First-principles data

formula; functional; result
CaS(100) with an InBr(010) overlayer; r2SCAN+rVV10 with HSE06 band edges; "valence offset (film less substrate) 1.15 eV; conduction offset (film less substrate) -0.936 eV"
Pm-3m SrTiO3(100) on Fd-3m C(100); r2SCAN+rVV10 with HSE06 band edges; "valence offset (film less substrate) -1.73 eV; conduction offset (film less substrate) -3.70 eV"
HfSe₂(0001) with an YI₃(0001) overlayer; r2SCAN+rVV10 with HSE06 band edges; "valence offset (film less substrate) -0.881 eV; conduction offset (film less substrate) 1.50 eV"
C2/c LuNbO4(110) on P63mc AlN(10-10); r2SCAN+rVV10 with HSE06 band edges; "valence offset (film less substrate) -1.21 eV; conduction offset (film less substrate) -1.65 eV"
P42/mmc PtS(101) on Pmc21 InGaN2(110) [wurtzite (10-10)]; r2SCAN+rVV10 with HSE06 band edges; "valence offset (film less substrate) 1.07 eV; conduction offset (film less substrate) 1.04 eV"
hexagonal MoTe₂(0001) with a PtAs₂(110) overlayer, fit 2; r2SCAN+rVV10 with HSE06 band edges; valence offset (film less substrate) 0.428 eV
Si(100) with a CsPbF₃(100) overlayer, fit 2; r2SCAN+rVV10 with HSE06 band edges; "valence offset (film less substrate) -1.02 eV; conduction offset (film less substrate) 0.624 eV"
P21/c SrNb2O6(011) on I4/mcm SrS2(100); r2SCAN+rVV10 with HSE06 band edges; "valence offset (film less substrate) -3.37 eV; conduction offset (film less substrate) -1.23 eV"
hexagonal MoTe₂(0001) with a LaOS(110) overlayer; r2SCAN+rVV10 with HSE06 band edges; "valence offset (film less substrate) 0.869 eV; conduction offset (film less substrate) 2.17 eV"
Y₂MoO₆(100) with a GaP(100) overlayer; r2SCAN+rVV10 with HSE06 band edges; "valence offset (film less substrate) 2.59 eV; conduction offset (film less substrate) 1.48 eV"
InP(110) with a ZnIn₂Te₄(100) overlayer; r2SCAN+rVV10 with HSE06 band edges; "valence offset (film less substrate) 0.143 eV; conduction offset (film less substrate) 0.207 eV"
LaN(100) with a BaO(100) overlayer; r2SCAN+rVV10 with HSE06 band edges; "valence offset (film less substrate) -1.97 eV; conduction offset (film less substrate) 0.615 eV"
Fm-3m Li2O(111) on Fd-3m CoAl2O4(111); r2SCAN+rVV10 with HSE06 band edges; "valence offset (film less substrate) -0.520 eV; conduction offset (film less substrate) 1.06 eV"
NbO₂(100) with a c-BN(110) overlayer; r2SCAN+rVV10 with HSE06 band edges; "valence offset (film less substrate) -1.76 eV; conduction offset (film less substrate) 2.52 eV"
CaGa₂As₂(10-14) with a BaO(100) overlayer; r2SCAN+rVV10 with HSE06 band edges; "valence offset (film less substrate) -3.46 eV; conduction offset (film less substrate) -0.635 eV"
AlInP₂(112) [zincblende (110)] with a La₂Si₂O₇(011) overlayer; r2SCAN+rVV10 with HSE06 band edges; "valence offset (film less substrate) -2.75 eV; conduction offset (film less substrate) 2.01 eV"